First-principles data

the reaction HCOO* → HCO* + O* on Ru(10-15) by rev-vdW-DF2 (remark: this method missed its lab check; a much lower path may exist) -> intrinsic activation energy of the surface step, from the adsorbed reactant 1.16 eV
NBN* dissociation to BN* + N* at the (321) surface of molybdenum by RPBE//rev-vdW-DF2 -> intrinsic activation energy of the surface step, from the adsorbed reactant 0.93 eV
CCHCHCHCO* dissociation to CCHCHCHC* + O* at the (111) surface of rhodium by RPBE//rev-vdW-DF2 -> intrinsic activation energy of the surface step, from the adsorbed reactant 1.41 eV
CH3CH2C(O)CHCCC* dissociation to CH3CHC(O)CHCCC* + H* at the (211) surface of iridium by r²SCAN+rVV10//rev-vdW-DF2 (remark: the same calculation in rev-vdW-DF2 missed its lab check) -> intrinsic activation energy of the surface step, from the adsorbed reactant 0.51 eV